First-principles data

## bare Ru(0001) vs. methylated a-SiO2 as a SiOCH model (2.8 nm⁻² Si-CH3, 1.4 nm⁻² OH), initial uptake of bis(ethylcyclopentadienyl)ruthenium after the inhibitor diethyl sulfide (100 Pa; a layer with a one-molecule gap in each cell wherever it stays), partial pressure of the precursor: 10 Pa
transition-state theory on r2SCAN+rVV10 (no better than guessing on published processes) results
remark: this method missed its lab check on sticking probabilities; first steps on ideal surfaces, not a film's selectivity; one patch of a glass that a learned potential made; the limits are for a further step that takes 1 s or no time; the slab may have a lower form; this approach missed its lab check on selectivity; uptake on Ru(0001) is rough; uptake on SiOCH may be too high
lower limit of log10 of the uptake rate on Ru(0001) over that on SiOCH (150 °C): 18.8
upper limit of log10 of the uptake rate on Ru(0001) over that on SiOCH (150 °C): 22.8